Calculated properties

CoH(PF3)4 adsorbed on Si-terminated CoSi2(111) precovered with 4.7 I per nm², 1.49 nm² cell by rev-vdW-DF2 => longest Co–P bond in the adsorbed species 2.07 Å, longest F–P bond in the adsorbed species 1.58 Å, Co–H bond length in the adsorbate 1.50 Å